Simulation summary

- 4H-CSi, interstitial Ti, spin magnetic moments of 1 and 2 μB in charge states +3 and +2, respectively: HSE06 + one-dimensional multiphonon theory (remark: the carrier changes its orbital on the way; from an extrapolated curve; the repulsion is overstated; such values missed their lab check badly, and real capture can be far faster) direct multiphonon capture cross-section at 300 K (hole capture at charge +2) 1.2e-20 cm², direct multiphonon capture cross-section at 150 K (hole capture at charge +2) 3.8e-22 cm², direct multiphonon capture cross-section at 450 K (hole capture at charge +2) 6.8e-20 cm², direct multiphonon capture coefficient at 300 K (hole capture at charge +2) 1.1e-13 cm³/s, activation energy of the capture cross-section near 300 K (hole capture at charge +2) 0.12 eV
- diamond cubic Si (Fd-3m), Tl on Si's site, net spin 1 μB at charge 0 and 0 μB at charge -1: HSE06 + one-dimensional multiphonon theory (remark: from an extrapolated curve; other routes probably dominate; near or past the s-wave limit, so it only shows fast capture; such values missed their lab check badly, and real capture can be far faster) direct multiphonon capture cross-section at 300 K (hole capture at charge -1) 5.8e-14 cm², direct multiphonon capture cross-section at 150 K (hole capture at charge -1) 3.4e-14 cm², direct multiphonon capture cross-section at 450 K (hole capture at charge -1) 8.2e-14 cm², direct multiphonon capture coefficient at 300 K (hole capture at charge -1) 8.9e-07 cm³/s, activation energy of the capture cross-section near 300 K (hole capture at charge -1) 0.02 eV
- wurtzite GaN (No. 186), complex formed by Sc on the Ga site and the N vacancy, spin magnetic moments of 1 and 2 μB in charge states 0 and -1, respectively: DD-r²SCAN + one-dimensional multiphonon theory with HSE06 coupling (remark: the spin is unsure; such values missed their lab check badly, and real capture can be far faster) direct multiphonon capture cross-section at 300 K (electron capture at charge 0) 6.1e-17 cm²
- sapphire (Al2O3), Pd on the Al site, spin magnetic moments of 1 and 2 μB in charge states 0 and -1, respectively: r²SCAN + one-dimensional multiphonon theory with HSE06 coupling (remark: the carrier changes its orbital on the way; from an extrapolated curve; other routes probably dominate; such values missed their lab check badly, and real capture can be far faster) direct multiphonon capture cross-section at 300 K (hole capture at charge -1) 6.8e-20 cm²
- monoclinic HfO2 (No. 14), interstitial Ru, spin magnetic moments of 1 and 2 μB in charge states +3 and +2, respectively: HISS + one-dimensional multiphonon theory with HSE06 coupling (remark: a lower electronic state was found; the spin is unsure; the host also self-traps holes; the repulsion is overstated; depends on where the coupling is taken; such values missed their lab check badly, and real capture can be far faster) direct multiphonon capture cross-section at 300 K (hole capture at charge +2) 3.7e-22 cm²
- GaInO4Zn (No. 10), Sb on the Ga site, no cation disorder, net spin moment per supercell 1 μB in charge state +1 and 0 μB in charge state 0: r²SCAN + one-dimensional multiphonon theory with HSE06 coupling (remark: one charge is never the lowest (negative U); other routes probably dominate; such values missed their lab check badly, and real capture can be far faster) direct multiphonon capture cross-section at 300 K (hole capture at charge 0) 7e-19 cm²
- bixbyite In2O3, Bi on the In site, In sublattice position coordinated by 6 O atoms, mean separation 2.19 Å, total spin magnetization 0 μB (charge state +2), 1 μB (charge state +1), metastable state of the +2 defect: HISS + one-dimensional multiphonon theory with HSE06 coupling (remark: from an extrapolated curve; near or past the s-wave limit, so it only shows fast capture; such values missed their lab check badly, and real capture can be far faster) direct multiphonon capture cross-section at 300 K (electron capture at charge +2) 5.3e-12 cm²
- diamond-cubic Ge (No. 227), vacancy, spin magnetic moments of 0 and 1 μB in charge states 0 and -1, respectively: HSE06 + one-dimensional multiphonon theory (remark: the spin is unsure; the carrier changes its orbital on the way; from an extrapolated curve; other routes probably dominate; such values missed their lab check badly, and real capture can be far faster) direct multiphonon capture cross-section at 300 K (hole capture at charge -1) 1.3e-17 cm², direct multiphonon capture cross-section at 150 K (hole capture at charge -1) 7.4e-20 cm², direct multiphonon capture cross-section at 450 K (hole capture at charge -1) 1.5e-16 cm², direct multiphonon capture coefficient at 300 K (hole capture at charge -1) 2.5e-10 cm³/s, activation energy of the capture cross-section near 300 K (hole capture at charge -1) 0.17 eV